## dissociation step *CHCCHCCO → *CHCCHC + *CO on the (100) facet of Rh
harmonic transition-state theory on r2SCAN+rVV10//rev-vdW-DF2 results
remark: the same calculation in rev-vdW-DF2 missed its lab check on barriers
log10 k_fwd (s⁻¹) at 200 °C: 8.0
log10 k_fwd (s⁻¹) at 300 °C: 8.9
log10 k_fwd (s⁻¹) at 400 °C: 9.5
lg(k_rev/s⁻¹) at 300 °C, site-normalised, unit coverages: 0.1
base-10 logarithm of the reactive sticking coefficient at 300 °C: 0.0

## amorphous-phase Ga₂O₃, Ga atom (bonded to 4 O; 3.64 Å from the defect) at an O vacancy (charge 0; the missing O was bonded to 2 Ga; nearest metals Ga at 1.4 Å, Ga at 1.6 Å, Ga at 2.7 Å, Ga at 3.6 Å and Ga at 3.6 Å)
HSE06 on r2SCAN geometries results
remark: such values missed their lab check; a learned potential made the glass
C_Q (e²qQ/h) of ⁷¹Ga: 21.2 MHz